{"formula": "RuO4 on pristine cubic (bixbyite) Y2O3(111)", "case": "coverage 0.52 per nm², intact", "xc": "r²SCAN+rVV10", "remark": "the gap nearly closes, so it's sensitive to the cell and method", "shortest bond from adsorbate O to surface Y [Å]": 2.41, "largest change in Ru-O bond length on adsorption [Å]": 0.052}